Simulation summary

Formula & System & Theory & Remark & Result \\
\hline
amorphous In-Ga-Zn oxide (In:Ga:Zn = 1:3:6) & Ga atom (with a share of the trapped electrons; neighbours O at 1.86, 1.87 and 1.87 Å; nearest metal Zn at 2.61 Å; 1.63 Å from the defect) at an O vacancy (charge 0; the missing O was bonded to 1 Ga and 3 Zn; nearest metals Ga at 1.6 Å, Zn at 1.7 Å, Zn at 1.8 Å, Zn at 2.7 Å and Zn at 3.0 Å) & LAK on r²SCAN geometries & such values missed their lab check; a learned potential made the glass; the sign means little, as η is near 1 & quadrupole coupling C_Q of ⁷¹Ga -6.6 MHz; field-gradient asymmetry η 0.87 \\
clean TiN(100) surface & ordered monolayer of the phosphonic acid C11H25O4P (R-PO(OH)2 → RPO3H* + ½ H2, R = 11-hydroxyundecyl), 4.48 molecules per nm², 2 per cell & rev-vdW-DF2 & this kind of calculation missed its lab check & monolayer thickness (from the uncoated surface's top atom to the molecules', not counting H) 15.0 Å \\
Si3N4(0001) (β phase, NH2: 6.0 nm⁻², NH: 6.0 nm⁻²) & surface N atom (bonded to Si, and to Ta of the adsorbate; accepting an H bond from N; level with the adsorbate-free surface's top heavy atom) beside the adsorbed product of the step N-H* + TaCl5 → N-TaCl4* + HCl, coverage 0.67 per nm² & HSE06 ΔSCF on r²SCAN+rVV10 geometries & its lab check passed, but had no case like this; the product may have lower forms & core-level N 1s binding energy (from the vacuum level of the adsorbate-free surface, calibrated to one measured line) 400.47 eV; core-level N 1s binding-energy shift (relative to the substrate's own line) 0.03 eV \\
ZnO & nearest-neighbor In_{Zn}–Cu_{Zn} pair, in its lowest form at each charge & r2SCAN & not checked against measurements & relaxation volume (charge +1, Fermi level at the valence band top) 8.5 Å³; relaxation volume (charge +1, Fermi level at the conduction band bottom) 10.2 Å³; slope of the formation energy with tensile biaxial strain in the (001) plane (charge +1, Fermi level at the valence band top) -125 meV/%; slope of the formation energy with tensile strain under uniaxial stress along [100] (charge +1, Fermi level at the valence band top, minimum over orientations) -55 meV/%; slope of the formation energy with tensile strain under uniaxial stress along [100] (charge +1, Fermi level at the valence band top, maximum over orientations) -20 meV/% \\